Simulation summary

rhombohedral AsBiCaO6Sr (#146) / DFT-HSE06 / computed Eg 3.3 eV
orthorhombic HfTe (#62) / PBEsol+SOC / computed Eg 0.0 eV
trigonal AuNiSn2 (#164) / LDA (VWN) / computed Eg 0.0 eV
orthorhombic Al4BaS4Se4Sr (#21), at 6 GPa / DD-RSH-CAM / computed Eg 4.8 eV
tetragonal SnVZr (#129) / SCAN / computed Eg 0.0 eV
rhombohedral ordered In0.2Ga0.8P (#160) / DFT-HSE06 / computed Eg 2.0 eV
tetragonal CaRuSc2 (#123) / DFT-HSE06 / computed Eg 0.0 eV
orthorhombic AgInSr (#44), -0.75% biaxial strain parallel to (001) / DFT-PBEsol / computed Eg 0.0 eV
orthorhombic B3In2N2Sb3 (#44) / r2SCAN+SOC / computed Eg 0.0 eV
monoclinic Al3Ga2InN6 (#8), +3% biaxial (001) strain at constant perpendicular cell length / HSEsol / computed Eg 3.2 eV
monoclinic AuPdZn (#8), -2.25% biaxial (001) strain at constant perpendicular cell length / DFT-PBEsol / computed Eg 0.0 eV
hexagonal AlB2 (#191), [0001] axis strained uniaxially by +0.5% / DFT-HSE06 / computed Eg 0.0 eV
tetragonal AlCuNi2 (#119) / BEEF-vdW / computed Eg 0.0 eV
Mg2Y3Sc (P4/mmm) / optB88-vdW / computed Eg 0.0 eV
tetragonal CdHgMgSe4Zn (#82) / DD-RSH-CAM / computed Eg 2.1 eV
tetragonal ordered Nb0.5Ta0.5Al3 (#123) / DFT-HSE06 / computed Eg 0.0 eV
tetragonal AsCaSn2 (#123) / PBEsol+D3(BJ) / computed Eg 0.0 eV
trigonal Al2As2InSb (#156) / MS2 / computed Eg 0.9 eV
Ga2SnI6 (R3) / PBE0 / computed Eg 3.3 eV
trigonal BrGaHg (#156) / LDA (VWN) / computed Eg 0.5 eV
rhombohedral Ag2Cl6NaSc (#146) / DFT-HSE06 / computed Eg 4.5 eV
monoclinic ordered SnS0.5Te0.5 (#8) / BLYP (remark: doubtful: it relaxed to a cell whose proportions differ from the given one's by over 8%) / computed Eg 0.7 eV
tetragonal AsBiOSr4 (#107) / DD-r2SCANH / computed Eg 2.1 eV
orthorhombic MoNb5 (#65), -3.6% [010] uniaxial strain, lateral dimensions fixed / TM / computed Eg 0.0 eV